Crystal	Case	Method	Remark	Result
β-Si₃N₄(0001) surface with 6.0 NH₂/nm² and 6.0 NH/nm²	reaction N-H* + FeCp2 → N-Fe(C5H5)* + CpH (first ligand exchange), 1.50 nm² supercell	transition-state theory on ωB97M-V//r2SCAN+rVV10	r2SCAN+rVV10 missed its lab check on barriers; a spin crossing wasn't calculated; its electronic state is in doubt	base-10 logarithm of the rate constant (s⁻¹) at 100 °C, with the adsorbed state as the initial state -22.2; base-10 logarithm of the rate constant (s⁻¹) at 200 °C, with the adsorbed state as the initial state -14.6; base-10 logarithm of the rate constant (s⁻¹) at 300 °C, with the adsorbed state as the initial state -9.7; base-10 logarithm of the rate constant (s⁻¹) at 400 °C, with the adsorbed state as the initial state -6.2
α-cristobalite SiO2(101) with 4.9 single silanols per nm²	reaction O-Si(OH)(OEt)2* + H2O → O-Si(OH)2(OEt)* + EtOH (co-reactant's ligand exchange; following O-H* + Si(OEt)4 → O-Si(OEt)3* + EtOH and then O-Si(OEt)3* + H2O → O-Si(OH)(OEt)2* + EtOH; the grafted Si is bonded to one O of the surface), 1.63 nm² cell	transition-state theory on HSE06-D3(BJ)//r2SCAN+rVV10	r2SCAN+rVV10 missed its lab check on barriers; a higher saddle may lie on the way	log_10 k(300 °C) for barrier crossing by the adsorbed reactant (k in s⁻¹) 0.9; log_10 k(400 °C) for barrier crossing by the adsorbed reactant (k in s⁻¹) 2.5
clean InP(110)	reaction TiCl4 → TiCl3* + Cl* (dissociative adsorption), 1.47 nm² supercell	transition-state theory on r2SCAN+rVV10	this method missed its lab check on barriers	base-10 logarithm of the rate constant (s⁻¹) at 100 °C, with the adsorbed state as the initial state 10.2; base-10 logarithm of the rate constant (s⁻¹) at 200 °C, with the adsorbed state as the initial state 10.8; base-10 logarithm of the rate constant (s⁻¹) at 300 °C, with the adsorbed state as the initial state 11.1; base-10 logarithm of the rate constant (s⁻¹) at 400 °C, with the adsorbed state as the initial state 11.4
hydroxylated C-type (bixbyite) Y₂O₃(111) with 3.1 bridging OH per nm²	reaction OH* + MeOH → OMe* + H2O (surface group's replacement), cell area 1.94 nm²	transition-state theory on RPBE//r2SCAN+rVV10	not checked against measurements; the product isn't quite the equation's; the products lie above the transition state	log_10 k(100 °C) for barrier crossing by the adsorbed reactant (k in s⁻¹) 8.5; log_10 k(200 °C) for barrier crossing by the adsorbed reactant (k in s⁻¹) 9.4; log_10 k(300 °C) for barrier crossing by the adsorbed reactant (k in s⁻¹) 10.0; log_10 k(400 °C) for barrier crossing by the adsorbed reactant (k in s⁻¹) 10.4
fluorinated α-Al₂O₃(0001) with 10.2 F/nm²	ligand transfer F* + HCOOH → HCOO* + HF, which hands HCOO to a top Al atom (originally bonded to 2 O and 2 F), 1.37 nm² supercell	transition-state theory on ωB97M-V//r2SCAN+rVV10	r2SCAN+rVV10 missed its lab check on barriers; a lower path may exist; the starting site has a lower form	base-10 logarithm of the forward rate constant in s⁻¹ at 150 °C, with the adsorbed state as the initial state -1.0; base-10 logarithm of the forward rate constant in s⁻¹ at 250 °C, with the adsorbed state as the initial state 1.7; base-10 logarithm of the forward rate constant in s⁻¹ at 350 °C, with the adsorbed state as the initial state 3.6
Ru(101̄0) with a terrace O coverage of 9.8 nm⁻²	etch step *RuO + *O → RuO2(g) (the Ru is an adatom, and takes O from the terrace), 0.92 nm² supercell	transition-state theory on r2SCAN+rVV10	not checked against measurements; another form of the site takes a further ligand with no barrier; r2SCAN+rVV10's magnetism here may be an artefact; the products lie above the transition state	base-10 logarithm of the rate constant over the barrier, in s⁻¹, at 25 °C 8.1; base-10 logarithm of the rate constant over the barrier, in s⁻¹, at 250 °C 10.2; base-10 logarithm of the rate constant over the barrier, in s⁻¹, at 600 °C 11.3
Si(100)(2×1) with two Cl atoms per dimer (one on each Si)	etch step Cl(g) → Cl (on the site's own Si), with the surface's Ge-Si parted (the first reaction of Cl• near the Si-Si back bond of (*Ge)(*Si)SiCl2; once the site has reacted with 1 Cl2; Ge in place of one of the site's Si neighbours), cell area 1.18 nm²	transition-state theory on HSE06-D3(BJ)//r2SCAN+rVV10 with a ωB97M-V cluster correction	r2SCAN+rVV10 missed its lab check on barriers; another bond may react more easily; includes the strain of a crowded layer; its electronic state is in doubt; semilocal DFT tends to lower or remove radicals' barriers	log10 of the forward rate constant (s⁻¹) at 25 °C, starting from the adsorbed reactant 10.9; log10 of the forward rate constant (s⁻¹) at 250 °C, starting from the adsorbed reactant 11.4
clean GaAs(111)A-2×2	reaction PH2C(CH3)3(g) → PHC(CH3)3* + H* (dissociative adsorption; PHC(CH3)3 goes to the Ga atom and H to the As atom) at two bonded surface atoms (bare Ga and bare As), 1.66 nm² cell	transition-state theory on rev-vdW-DF2//r2SCAN+rVV10	r2SCAN+rVV10 missed its lab check on barriers	base-10 logarithm of the rate constant (s⁻¹) at 400 °C, with the adsorbed state as the initial state 3.5; base-10 logarithm of the rate constant (s⁻¹) at 550 °C, with the adsorbed state as the initial state 5.3; base-10 logarithm of the rate constant (s⁻¹) at 700 °C, with the adsorbed state as the initial state 6.5
H-covered InN(000-1)	reaction Ga(C2H5)3(g) + H* → Ga(C2H5)2* + C2H6(g) (exchange with a surface group; the molecule's C atom bonds to the surface group's H atom, and the rest of the molecule stays on the surface) at a surface N atom, H on three top atoms in four, 1.30 nm² cell	transition-state theory on RPBE//r2SCAN+rVV10	not checked against measurements	base-10 logarithm of the rate constant (s⁻¹) at 400 °C, with the adsorbed state as the initial state 4.4; base-10 logarithm of the rate constant (s⁻¹) at 550 °C, with the adsorbed state as the initial state 6.0
Ge(110), with one H on each top Ge atom	etch step (*Ge)Ge(OH)3 + H2O(g) + NH3(g) → *GeH + Ge(OH)4(g) + NH3(g) (H2O breaking the last Ge-Ge back bond, with NH3 as the proton's relay; once the site has reacted with 2 H2O), 1.36 nm² cell	transition-state theory on HSE06-D3(BJ)//r2SCAN+rVV10 with a ωB97M-V cluster correction	r2SCAN+rVV10 missed its lab check on barriers; this method's largest rise lies between other states	log10 of the forward rate constant (s⁻¹) at 25 °C, starting from the adsorbed reactant -2.8; log10 of the forward rate constant (s⁻¹) at 250 °C, starting from the adsorbed reactant 3.6; log10 of the forward rate constant (s⁻¹) at 600 °C, starting from the adsorbed reactant 7.1